crystal, space group, method, free path beyond which half of the heat is carried at 300 K by the Boltzmann equation in r2SCAN [nm], share of the heat-carrying phonons' scattering that is by four-phonon collisions at 300 K by the Boltzmann equation in r2SCAN [%]
LiY₃MgAs₄, "P2/m, no. 10", r²SCAN+rVV10, 41.1, 7.9